{"compound": "Bi2S2IBr", "space_group": "P21/m", "method": "HSE06+D3", "volume per atom [Å^3/atom]": 31}
{"compound": "Rb2MgTe2", "space_group": "Ibam", "method": "r²SCAN+rVV10", "volume per atom [Å^3/atom]": 40}